With r²SCAN, we obtain for arsenic dissolved at low concentration in InHf2N (space group P6_3/mmc) an enthalpy of solution of As substituting for N of 0.02 eV, a solution energy of As on the N site at saturation of 2.18 eV and an As_N defect relaxation volume ΔV_rel of 18.7 Å3.